First-principles data

r²SCAN gives Sc at the Σ5 symmetric tilt grain boundary on the (210) plane with [001] tilt axis in fcc Rh (on a Rh site at a distance of 1.9 Å from the grain boundary plane, 1 solute atom per 0.81 nm² of boundary) (remark: this method missed its lab check) a ΔE_seg (bulk Rh substitutional reference, negative = exothermic segregation) of -0.49 eV.
PBEsol predicts that perovskite SrTiO3 with 4 La for Sr and 4 Ga for Ti in 8 formula units (one quasi-random cell, stress-free) (remark: not checked against measurements) has a ΔE vs. 0.5 SrTiO₃ (perovskite) + 0.5 LaGaO₃ (perovskite) of 12.3 meV per formula unit.
r2SCAN molecular dynamics gives the recoil ejection of Hf from the surface of rearranged form of bare monoclinic HfO2(001) (Hf sitting 0.92 Å below the top atom, 5-fold coordinated to substrate O, one run after a 15.09 eV kick straight out along the normal, lateral cell area 1.06 nm², 0 K) (remark: may be off, as the trajectory didn't conserve energy well) a displacement of Hf along the outward surface normal after 14.41 fs of 0.57 Å, a displacement of Hf along the outward surface normal after 26.91 fs of 1.01 Å, a displacement of Hf along the outward surface normal after 43.64 fs of 1.55 Å, a displacement of Hf along the outward surface normal after 61.62 fs of 2.06 Å, a displacement of Hf along the outward surface normal after 79.62 fs of 2.51 Å and a displacement of Hf along the outward surface normal after 104.89 fs of 3.02 Å.
r2SCAN ΔSCF on r2SCAN+rVV10 geometries gives a C atom (in C7H9Ru; bonded to H, 2 C and Ru; one of 4 alike) of the adsorbed product of the step O-H* + Ru(EtCp)(dmpd) → O-Ru(EtCp)* + Hdmpd (dmpd = 2,4-dimethylpentadienyl) on SiO₂(101) (α-cristobalite, single SiOH: 4.9 nm⁻²) (areal coverage of 0.61 per square nanometer) (remark: its lab check passed, but had no case like this; the product may have lower forms) a C 1s core-electron binding energy (CEBE) from the adsorbate-free substrate's vacuum level on a scale anchored to one measured line of 290.35 eV.
r2SCAN-D4//ωB97X-D3(BJ) predicts that the gas-phase dissociation Htriaz → triaz + H (parent molecule: 1,3-diisopropyltriazene, triaz: the neutral radical of the 1,3-diisopropyltriazenido ligand) (remark: not checked against measurements) has a dissociation energy at 0 K of 3.56 eV.
PBE0-D3(BJ)//ωB97X-D3(BJ) predicts that the gas-phase dissociative ionization e⁻ + AlBr3(py) → AlBr3 + pyridine⁺ + 2 e⁻ (py: pyridine) (remark: not checked against measurements) has a 0 K thermochemical threshold energy of 10.68 eV.
optB88-vdW//rev-vdW-DF2 gives the reaction Ir(EtCp)(cod)* → Ir(EtCp)* + cod* on Ir(111) precovered with 5.0 O per nm² (1.61 nm² cell, cod: 1,5-cyclooctadiene) (remark: the same calculation in rev-vdW-DF2 missed its lab check on clean surfaces' barriers; the barrier may be too high, as the path starts above the reactants' lowest state; any barrier to entering the layer is left out; DFT didn't follow the whole path) an ETS relative to the gas-phase reactant of 0.06 eV.
ωB97M-V//ωB97X-D3(BJ) predicts that the gas-phase ion-pair formation e⁻ + TeH(SH) → TeH⁺ + SH⁻ + e⁻ (remark: not checked against measurements) has a 0 K thermochemical threshold energy of 8.89 eV.
ωB97M-V//ωB97X-D3(BJ) predicts that the gas-phase dissociative ionization e⁻ + N2H4 → N2H3 + H⁺ + 2 e⁻ (parent molecule: hydrazine) has a 0 K thermochemical threshold energy of 16.88 eV.
HSE06 + Boltzmann transport with a constant mean free path predicts that IrGe in Pnma (after r2SCAN structural relaxation, unit cell with b < a < c) (remark: the same calculation in r2SCAN missed its lab check; so anisotropic that a polycrystal's value can lie far from the mean) has a weak-field ordinary Hall coefficient at 295 K with the magnetic field along the a axis of 1.63 ×10⁻¹⁰ m³/C, a low-field Hall coefficient R0 for H ∥ b at T = 295 K of 1.15 ×10⁻¹⁰ m³/C, a weak-field ordinary Hall constant at 295 K for a c-axis field (positive if hole-like) of 2.38 ×10⁻¹⁰ m³/C and an orientationally averaged weak-field ordinary Hall coefficient at 295 K of 1.72 ×10⁻¹⁰ m³/C.
r2SCAN+rVV10 gives Pb-substituted Ruddlesden-Popper Sr₂TiO₄ (2 Pb on Sr sites per 4 f.u.) (lowest arrangement found, stress-free, space group P-1, the ideal Ruddlesden-Popper cell's axes a ≤ b) (remark: this method missed its lab check) a soft-mode frequency ωs in the a direction of 143 cm⁻¹, a frequency of the b-polarised soft phonon of 151 cm⁻¹, a wavenumber of the soft transverse optical phonon polarised along c of 206 cm⁻¹, a soft-mode fraction of the ionic dielectric tensor component ε_ion,aa of 0.25, a Δε_soft/ε_ion along b of 0.17 and a soft-mode dielectric strength normalised to the sum over all polar phonons (E ∥ c) of 0.29.
PBE0-D3(BJ)/SMD//B3LYP-D4 predicts that the aqueous reaction Si(NH₂)₂F-NH₂ + HF₂⁻ (Si–N scission, SiN_x cluster model) (3 extra explicit H2O, [etchant] = 1 M, associative pathway) (remark: this method missed its lab check; the change with temperature is unreliable; ωB97M-V's Si-N barriers are far below those from measured etch rates) has a log10 of the pseudo-first-order Eyring rate constant per bond in s⁻¹ at 80 °C and 1 mol/L etchant of 5.2.